We ran rev-vdW-DF2 on the reaction IrO(hfac)* → Ir(hfac)* + O* on Ir(211) (hfac: hexafluoroacetylacetonate) and found that its length of the breaking Ir-O bond in the transition state is 2.35 angstrom, its magnitude of the imaginary frequency at the transition state in the rigid-slab approximation is 134 cm-1, its net Bader charge of the adsorbate at the transition state is -1.27 e and its ZPE difference between transition state and initial state is -0.01 eV.